Relaxed structures from a DFT study of Sn on Al's site at the threading edge (a-type) dislocation in AlN (P63mc)

They can include metastable forms and reference structures, such as a clean host or a free molecule. Learned potentials proposed many of the starting structures, and made any amorphous part.

The defect in the dipole's cell (Al339N340Sn, charge -1), relaxed in r2SCAN:
680
Lattice="26.4386 0 -0.0002 1.6211 26.9622 -0.0001 0 0 9.9566" pbc="T T T"
Al 22.222 16.179 0.002
Al 19.833 22.085 0.009
N 8.992 9.062 1.824
N 23.57 19.024 1.833
N 20.907 19.06 1.795
N 24.412 21.927 1.795
N 19.788 22.061 1.774
N 18.894 0.207 1.894
N 22.168 0.158 1.894
N 25.483 0.272 1.896
N 2.363 0.429 1.895
N 15.557 0.405 1.893
N 5.678 0.6 1.897
N 12.247 0.586 1.896
N 8.964 0.676 1.898
N 20.554 2.829 1.892
N 23.789 2.832 1.895
N 0.627 2.938 1.896
N 17.305 2.915 1.896
N 3.941 3.103 1.898
N 13.996 3.101 1.897
N 7.298 3.309 1.901
N 10.645 3.312 1.901
N 18.998 5.527 1.894
N 22.177 5.482 1.892
N 25.365 5.518 1.894
N 2.153 5.642 1.899
N 15.791 5.652 1.899
N 5.447 5.856 1.907
N 12.504 5.876 1.907
N 8.983 6.252 1.935
N 20.659 8.193 1.886
N 23.723 8.181 1.886
N 17.618 8.297 1.886
N 26.778 8.266 1.886
N 3.342 8.452 1.883
N 14.634 8.484 1.883
N 6.221 8.739 1.86
N 11.765 8.765 1.859
N 22.2 10.882 1.879
N 25.188 10.927 1.879
N 19.22 10.966 1.88
N 1.697 11.107 1.881
N 16.284 11.161 1.882
N 4.601 11.357 1.875
N 13.383 11.391 1.875
N 7.494 11.614 1.861
N 10.487 11.625 1.861
N 20.73 13.617 1.871
N 23.687 13.58 1.87
N 17.822 13.84 1.88
N 26.607 13.763 1.877
N 3.075 14.008 1.879
N 14.91 14.055 1.878
N 5.999 14.225 1.874
N 11.983 14.246 1.873
N 8.991 14.307 1.872
N 22.22 16.212 1.855
N 25.101 16.4 1.871
N 19.339 16.502 1.881
N 1.553 16.665 1.878
N 16.431 16.728 1.877
N 4.49 16.866 1.878
N 13.488 16.899 1.877
N 7.481 16.976 1.878
N 10.495 16.986 1.878
N 26.393 19.315 1.874
N 18.026 19.385 1.874
N 2.9 19.501 1.879
N 15.059 19.549 1.877
N 5.921 19.626 1.881
N 8.979 19.677 1.882
N 12.035 19.651 1.881
N 16.8 22.144 1.883
N 27.476 22.052 1.892
N 4.209 22.214 1.888
N 7.379 22.314 1.888
N 10.536 22.337 1.887
N 13.678 22.279 1.885
N 22.137 24.415 1.892
N 25.55 24.582 1.901
N 2.426 24.731 1.892
N 18.715 24.7 1.896
N 5.708 24.886 1.892
N 15.426 24.85 1.889
N 8.953 24.976 1.893
N 12.181 24.964 1.892
Al 22.219 17.965 2.447
Sn 22.334 20.889 2.4
Al 25.924 21.075 2.45
Al 18.346 21.165 2.433
Al 23.934 23.597 2.443
Al 20.349 23.677 2.431
Al 18.919 2.012 2.471
Al 22.167 1.962 2.471
Al 25.447 2.059 2.475
Al 2.314 2.216 2.476
Al 15.615 2.193 2.474
Al 5.647 2.398 2.477
Al 12.29 2.389 2.475
Al 8.971 2.487 2.476
Al 20.578 4.625 2.477
Al 23.776 4.627 2.478
Al 0.564 4.726 2.48
Al 17.371 4.713 2.478
Al 3.836 4.887 2.483
Al 14.107 4.888 2.481
Al 7.192 5.096 2.503
Al 10.751 5.104 2.5
Al 19.105 7.323 2.482
Al 22.187 7.277 2.482
Al 25.277 7.313 2.483
Al 1.91 7.431 2.486
Al 16.054 7.445 2.485
Al 4.911 7.62 2.488
Al 13.069 7.639 2.487
Al 7.743 7.925 2.493
Al 10.253 7.942 2.496
Al 20.687 9.984 2.482
Al 23.706 9.971 2.482
Al 17.696 10.094 2.483
Al 26.713 10.06 2.483
Al 3.231 10.249 2.482
Al 14.755 10.285 2.481
Al 6.132 10.514 2.478
Al 11.857 10.539 2.478
Al 8.994 10.759 2.476
Al 22.2 12.663 2.479
Al 25.191 12.71 2.481
Al 19.222 12.755 2.481
Al 1.689 12.902 2.48
Al 16.304 12.962 2.479
Al 4.599 13.146 2.479
Al 13.392 13.18 2.479
Al 7.512 13.364 2.481
Al 10.474 13.375 2.481
Al 23.703 15.348 2.479
Al 20.715 15.391 2.478
Al 17.827 15.64 2.48
Al 26.614 15.554 2.478
Al 3.076 15.803 2.479
Al 14.914 15.85 2.478
Al 6.01 16 2.481
Al 11.972 16.02 2.48
Al 8.99 16.076 2.481
Al 25.042 18.195 2.463
Al 19.425 18.315 2.477
Al 1.475 18.462 2.476
Al 16.503 18.524 2.472
Al 4.438 18.652 2.478
Al 13.524 18.684 2.476
Al 7.46 18.757 2.478
Al 10.501 18.767 2.478
Al 2.66 21.276 2.469
Al 15.212 21.333 2.467
Al 5.817 21.408 2.472
Al 12.094 21.437 2.472
Al 8.962 21.462 2.474
Al 27.248 23.826 2.46
Al 17.032 23.928 2.452
Al 4.1 23.996 2.469
Al 7.347 24.101 2.472
Al 10.563 24.127 2.471
Al 13.777 24.068 2.467
Al 22.145 26.246 2.458
Al 25.473 26.354 2.472
Al 2.356 26.512 2.472
Al 18.805 26.467 2.467
Al 15.489 26.642 2.468
Al 5.671 26.676 2.472
Al 8.954 26.773 2.472
Al 12.209 26.762 2.471
N 7.711 7.838 4.346
N 10.284 7.848 4.347
N 8.995 10.729 4.333
N 22.222 17.881 4.314
N 25.069 18.131 4.338
N 18.915 2.034 4.384
N 22.169 1.983 4.384
N 25.447 2.08 4.385
N 2.316 2.245 4.386
N 15.613 2.218 4.385
N 5.653 2.427 4.391
N 12.285 2.414 4.39
N 8.972 2.51 4.391
N 20.579 4.637 4.381
N 23.776 4.641 4.382
N 0.561 4.742 4.383
N 17.373 4.727 4.383
N 3.833 4.909 4.388
N 14.112 4.907 4.388
N 7.212 5.131 4.396
N 10.738 5.134 4.396
N 19.109 7.319 4.374
N 22.187 7.276 4.375
N 25.274 7.311 4.375
N 1.897 7.423 4.373
N 16.069 7.435 4.373
N 4.881 7.596 4.366
N 13.102 7.613 4.366
N 20.684 9.972 4.37
N 23.708 9.959 4.37
N 26.72 10.043 4.37
N 17.689 10.077 4.371
N 3.239 10.227 4.369
N 14.752 10.265 4.37
N 6.138 10.485 4.359
N 11.855 10.508 4.358
N 22.199 12.642 4.364
N 19.207 12.731 4.366
N 25.206 12.685 4.365
N 1.709 12.876 4.368
N 16.294 12.944 4.371
N 4.617 13.123 4.367
N 13.38 13.158 4.366
N 7.523 13.343 4.356
N 10.468 13.354 4.356
N 23.717 15.307 4.352
N 20.7 15.353 4.354
N 26.638 15.52 4.362
N 17.831 15.633 4.37
N 3.093 15.78 4.368
N 14.909 15.832 4.369
N 6.022 15.984 4.366
N 11.967 16.005 4.365
N 8.993 16.064 4.364
N 19.483 18.333 4.376
N 1.478 18.439 4.366
N 16.525 18.513 4.367
N 4.441 18.642 4.371
N 13.531 18.675 4.371
N 7.463 18.752 4.371
N 10.503 18.762 4.371
N 25.849 21.054 4.397
N 18.396 21.166 4.359
N 2.636 21.28 4.384
N 15.237 21.335 4.376
N 5.811 21.415 4.38
N 12.102 21.44 4.377
N 8.964 21.468 4.378
N 23.863 23.603 4.387
N 20.362 23.735 4.36
N 27.239 23.847 4.381
N 17.032 23.949 4.375
N 4.1 24.017 4.382
N 7.35 24.119 4.382
N 10.565 24.141 4.381
N 13.779 24.082 4.38
N 22.142 26.273 4.383
N 25.463 26.362 4.389
N 2.358 26.54 4.385
N 18.804 26.493 4.382
N 5.676 26.704 4.386
N 15.485 26.667 4.384
N 8.956 26.796 4.385
N 12.208 26.784 4.385
N 22.584 20.558 4.744
Al 5.433 5.864 4.943
Al 12.52 5.881 4.941
Al 8.986 6.308 4.863
Al 8.993 9.003 4.946
Al 22.143 24.428 4.94
Al 18.895 0.223 4.955
Al 22.168 0.17 4.956
Al 25.473 0.279 4.962
Al 15.562 0.421 4.96
Al 2.358 0.452 4.963
Al 5.678 0.621 4.962
Al 12.249 0.604 4.959
Al 8.965 0.692 4.96
Al 20.555 2.841 4.961
Al 23.789 2.847 4.961
Al 17.307 2.933 4.959
Al 0.623 2.955 4.963
Al 3.938 3.126 4.961
Al 14 3.12 4.959
Al 7.298 3.334 4.955
Al 10.647 3.334 4.954
Al 19.004 5.534 4.962
Al 22.178 5.49 4.964
Al 25.36 5.528 4.963
Al 2.141 5.652 4.96
Al 15.803 5.66 4.958
Al 20.66 8.19 4.968
Al 23.722 8.179 4.968
Al 17.622 8.29 4.968
Al 26.775 8.261 4.969
Al 3.336 8.438 4.969
Al 14.642 8.469 4.968
Al 6.224 8.705 4.96
Al 11.762 8.728 4.959
Al 22.199 10.873 4.971
Al 25.194 10.916 4.971
Al 19.214 10.955 4.97
Al 1.706 11.09 4.97
Al 16.279 11.146 4.968
Al 4.613 11.336 4.967
Al 13.374 11.37 4.967
Al 7.506 11.586 4.965
Al 10.478 11.597 4.965
Al 20.724 13.603 4.971
Al 23.694 13.563 4.972
Al 26.621 13.744 4.969
Al 17.82 13.834 4.968
Al 3.089 13.989 4.968
Al 14.901 14.038 4.968
Al 6.012 14.207 4.968
Al 11.973 14.228 4.968
Al 8.992 14.292 4.967
Al 22.221 16.19 4.957
Al 25.109 16.372 4.965
Al 19.372 16.515 4.963
Al 1.556 16.647 4.968
Al 16.44 16.716 4.969
Al 4.495 16.853 4.97
Al 13.488 16.884 4.969
Al 7.484 16.967 4.969
Al 10.495 16.977 4.969
Al 23.56 18.927 4.991
Al 21.08 19.121 5.05
Al 26.35 19.286 4.967
Al 18.089 19.374 4.966
Al 2.878 19.491 4.971
Al 15.087 19.538 4.969
Al 5.913 19.622 4.97
Al 12.044 19.646 4.969
Al 8.979 19.675 4.969
Al 24.064 21.78 5.013
Al 27.392 22.051 4.96
Al 4.184 22.222 4.967
Al 16.856 22.153 4.96
Al 7.373 22.322 4.966
Al 10.541 22.343 4.965
Al 13.7 22.282 4.965
Al 25.51 24.54 4.953
Al 2.409 24.742 4.961
Al 18.724 24.7 4.953
Al 5.702 24.903 4.963
Al 15.435 24.863 4.959
Al 8.954 24.991 4.963
Al 12.185 24.977 4.961
Al 19.903 22.073 5.05
N 6.222 8.738 6.838
N 11.766 8.765 6.837
N 8.992 9.062 6.802
N 7.495 11.614 6.839
N 10.488 11.625 6.839
N 20.732 13.613 6.849
N 23.69 13.57 6.847
N 22.225 16.19 6.817
N 25.115 16.37 6.843
N 23.622 18.919 6.842
N 26.391 19.298 6.846
N 18.06 19.388 6.839
N 19.969 21.992 6.838
N 22.165 0.148 6.872
N 18.894 0.2 6.872
N 25.474 0.254 6.874
N 2.36 0.424 6.874
N 15.56 0.397 6.872
N 5.678 0.598 6.875
N 12.248 0.584 6.874
N 8.964 0.675 6.877
N 20.554 2.825 6.871
N 23.788 2.828 6.873
N 0.624 2.932 6.875
N 17.305 2.913 6.874
N 3.94 3.101 6.876
N 13.997 3.098 6.876
N 7.298 3.309 6.879
N 10.646 3.311 6.879
N 18.998 5.526 6.872
N 22.177 5.48 6.87
N 25.364 5.516 6.873
N 2.152 5.639 6.877
N 15.791 5.651 6.877
N 5.446 5.855 6.886
N 12.504 5.875 6.886
N 8.983 6.252 6.913
N 20.659 8.191 6.864
N 23.723 8.178 6.864
N 17.618 8.297 6.865
N 26.778 8.264 6.865
N 3.343 8.45 6.861
N 14.634 8.485 6.861
N 22.2 10.879 6.857
N 25.189 10.922 6.857
N 19.22 10.966 6.858
N 1.698 11.103 6.859
N 16.287 11.164 6.86
N 4.602 11.357 6.854
N 13.384 11.393 6.853
N 26.612 13.752 6.854
N 17.829 13.85 6.859
N 3.076 14.007 6.857
N 14.913 14.058 6.857
N 5.999 14.226 6.852
N 11.985 14.247 6.852
N 8.992 14.307 6.85
N 19.368 16.527 6.851
N 1.554 16.662 6.857
N 16.442 16.733 6.856
N 4.491 16.868 6.857
N 13.494 16.9 6.856
N 7.482 16.977 6.856
N 10.498 16.987 6.856
N 21.02 19.175 6.903
N 2.898 19.502 6.856
N 15.077 19.549 6.856
N 5.921 19.626 6.859
N 8.981 19.677 6.86
N 12.042 19.651 6.859
N 24.137 21.792 6.913
N 27.421 22.044 6.86
N 16.846 22.142 6.854
N 4.195 22.212 6.866
N 7.377 22.313 6.866
N 10.539 22.336 6.866
N 13.693 22.277 6.864
N 22.131 24.406 6.866
N 25.516 24.524 6.869
N 2.416 24.72 6.871
N 18.725 24.676 6.86
N 15.432 24.845 6.868
N 5.705 24.883 6.871
N 8.954 24.975 6.871
N 12.183 24.962 6.87
Al 18.918 2.008 7.449
Al 22.168 1.956 7.45
Al 19.473 18.346 7.439
Al 22.715 20.482 7.357
Al 25.89 21.042 7.432
Al 18.401 21.16 7.406
Al 2.639 21.276 7.444
Al 15.237 21.335 7.441
Al 5.811 21.408 7.45
Al 12.101 21.437 7.45
Al 23.875 23.592 7.444
Al 20.359 23.69 7.419
Al 27.237 23.817 7.445
Al 17.038 23.925 7.434
Al 4.096 23.994 7.448
Al 10.564 24.126 7.45
Al 13.78 24.066 7.446
Al 22.144 26.243 7.439
Al 25.462 26.324 7.444
Al 2.353 26.505 7.45
Al 18.807 26.453 7.442
Al 15.49 26.639 7.446
Al 12.21 26.761 7.449
Al 25.443 2.049 7.453
Al 2.312 2.213 7.455
Al 15.616 2.189 7.452
Al 5.647 2.397 7.455
Al 12.291 2.387 7.453
Al 8.971 2.487 7.454
Al 20.578 4.622 7.455
Al 23.776 4.624 7.456
Al 0.562 4.722 7.458
Al 17.371 4.711 7.456
Al 3.836 4.885 7.461
Al 14.108 4.887 7.459
Al 7.192 5.095 7.481
Al 10.751 5.103 7.478
Al 19.105 7.322 7.461
Al 22.187 7.275 7.46
Al 25.277 7.311 7.461
Al 1.91 7.428 7.464
Al 16.054 7.445 7.463
Al 4.911 7.619 7.466
Al 13.07 7.639 7.465
Al 7.743 7.925 7.471
Al 10.254 7.942 7.474
Al 20.687 9.983 7.46
Al 23.706 9.969 7.46
Al 17.696 10.095 7.461
Al 26.714 10.057 7.462
Al 3.232 10.247 7.461
Al 14.757 10.287 7.459
Al 6.133 10.514 7.456
Al 11.858 10.539 7.456
Al 8.994 10.76 7.454
Al 22.201 12.659 7.458
Al 25.194 12.703 7.46
Al 19.223 12.754 7.459
Al 1.693 12.897 7.459
Al 16.309 12.968 7.457
Al 4.6 13.146 7.458
Al 13.394 13.181 7.457
Al 7.513 13.364 7.459
Al 10.475 13.375 7.459
Al 23.709 15.332 7.455
Al 20.719 15.384 7.455
Al 26.626 15.536 7.458
Al 17.845 15.656 7.453
Al 3.079 15.802 7.458
Al 14.923 15.853 7.456
Al 6.011 16.001 7.459
Al 11.976 16.022 7.458
Al 8.992 16.077 7.459
Al 22.24 17.905 7.455
Al 25.094 18.135 7.471
Al 1.482 18.46 7.455
Al 16.529 18.53 7.45
Al 4.439 18.654 7.457
Al 13.535 18.686 7.454
Al 7.461 18.758 7.456
Al 10.505 18.768 7.455
Al 8.963 21.462 7.451
Al 7.346 24.101 7.45
Al 5.67 26.674 7.451
Al 8.954 26.773 7.451
N 4.881 7.596 9.345
N 13.101 7.612 9.344
N 7.711 7.838 9.324
N 10.283 7.848 9.325
N 20.684 9.971 9.349
N 23.708 9.959 9.348
N 26.72 10.043 9.349
N 17.689 10.075 9.349
N 3.238 10.227 9.348
N 14.751 10.263 9.348
N 6.138 10.485 9.337
N 11.854 10.508 9.336
N 8.995 10.729 9.311
N 22.199 12.641 9.343
N 19.206 12.729 9.344
N 25.206 12.684 9.343
N 1.709 12.877 9.347
N 16.291 12.94 9.347
N 4.616 13.123 9.345
N 13.378 13.157 9.344
N 7.522 13.343 9.334
N 10.468 13.354 9.334
N 23.716 15.305 9.332
N 20.699 15.351 9.335
N 26.633 15.522 9.344
N 17.822 15.622 9.343
N 3.092 15.779 9.347
N 14.905 15.829 9.346
N 6.021 15.984 9.344
N 11.965 16.005 9.343
N 8.992 16.064 9.342
N 22.233 17.857 9.299
N 25.07 18.132 9.337
N 19.425 18.289 9.317
N 1.48 18.438 9.344
N 16.512 18.509 9.345
N 4.442 18.642 9.349
N 13.526 18.675 9.347
N 7.462 18.752 9.349
N 10.502 18.762 9.349
N 22.701 20.589 9.307
N 25.901 21.044 9.334
N 18.355 21.142 9.31
N 15.23 21.335 9.349
N 20.361 23.754 9.334
N 18.914 2.035 9.361
N 22.17 1.984 9.361
N 25.447 2.081 9.361
N 2.316 2.245 9.364
N 15.613 2.218 9.362
N 5.653 2.427 9.369
N 12.285 2.414 9.368
N 8.972 2.51 9.369
N 20.579 4.637 9.359
N 23.776 4.642 9.359
N 0.561 4.743 9.361
N 17.373 4.727 9.361
N 3.833 4.909 9.366
N 14.111 4.907 9.366
N 7.212 5.131 9.374
N 10.738 5.134 9.373
N 19.109 7.319 9.353
N 22.187 7.276 9.353
N 25.274 7.311 9.353
N 1.897 7.423 9.351
N 16.068 7.434 9.351
N 2.642 21.282 9.355
N 5.813 21.415 9.356
N 12.099 21.441 9.354
N 8.963 21.468 9.355
N 23.867 23.648 9.355
N 27.239 23.848 9.362
N 17.034 23.945 9.358
N 4.101 24.018 9.36
N 7.35 24.119 9.36
N 10.564 24.141 9.359
N 13.778 24.083 9.358
N 22.141 26.279 9.361
N 25.468 26.365 9.359
N 2.358 26.541 9.362
N 18.802 26.491 9.356
N 5.676 26.704 9.363
N 15.485 26.667 9.361
N 8.957 26.796 9.363
N 12.208 26.784 9.363
Al 8.986 6.308 9.841
Al 18.894 0.224 9.934
Al 22.17 0.17 9.933
Al 25.474 0.282 9.938
Al 15.562 0.421 9.938
Al 2.359 0.453 9.941
Al 5.678 0.621 9.94
Al 12.249 0.604 9.938
Al 8.965 0.693 9.938
Al 20.555 2.84 9.938
Al 23.79 2.847 9.939
Al 17.306 2.933 9.938
Al 0.623 2.956 9.94
Al 3.938 3.127 9.939
Al 14 3.12 9.937
Al 7.298 3.334 9.933
Al 10.646 3.334 9.932
Al 19.004 5.534 9.94
Al 22.178 5.49 9.942
Al 25.361 5.528 9.941
Al 2.142 5.652 9.938
Al 15.803 5.659 9.936
Al 5.433 5.864 9.922
Al 12.52 5.881 9.919
Al 20.66 8.19 9.946
Al 23.722 8.179 9.947
Al 17.622 8.289 9.946
Al 26.775 8.261 9.947
Al 3.335 8.438 9.947
Al 14.642 8.468 9.946
Al 6.224 8.705 9.938
Al 11.762 8.728 9.938
Al 8.993 9.003 9.924
Al 22.199 10.872 9.95
Al 19.213 10.954 9.949
Al 1.706 11.091 9.948
Al 16.278 11.144 9.946
Al 4.613 11.337 9.946
Al 13.373 11.369 9.945
Al 7.506 11.586 9.943
Al 10.478 11.597 9.943
Al 26.62 13.745 9.949
Al 17.816 13.827 9.945
Al 3.089 13.989 9.947
Al 14.9 14.036 9.946
Al 6.012 14.207 9.947
Al 11.973 14.227 9.946
Al 8.991 14.292 9.945
Al 19.356 16.495 9.947
Al 1.555 16.648 9.947
Al 16.435 16.712 9.945
Al 4.494 16.853 9.948
Al 13.486 16.884 9.947
Al 7.483 16.967 9.947
Al 10.494 16.977 9.947
Al 21.006 19.038 9.933
Al 23.542 18.981 9.935
Al 18.072 19.363 9.948
Al 2.879 19.493 9.949
Al 15.079 19.539 9.945
Al 5.913 19.623 9.948
Al 12.042 19.646 9.946
Al 8.978 19.675 9.947
Al 24.141 21.804 9.904
Al 16.845 22.147 9.943
Al 27.405 22.05 9.946
Al 4.187 22.222 9.943
Al 7.374 22.322 9.944
Al 10.54 22.343 9.943
Al 13.696 22.283 9.941
Al 22.147 24.435 9.931
Al 25.513 24.552 9.947
Al 2.411 24.744 9.941
Al 18.725 24.704 9.95
Al 5.703 24.904 9.942
Al 15.434 24.863 9.938
Al 8.954 24.991 9.941
Al 12.184 24.977 9.94
Al 25.194 10.916 9.95
Al 20.722 13.6 9.95
Al 23.694 13.562 9.951
Al 25.103 16.377 9.954
Al 26.355 19.291 9.951
